Bi2CuIrO8 (Cmmm, #65) was studied in r2SCAN, where its E_f equals -0.85 eV atom⁻¹.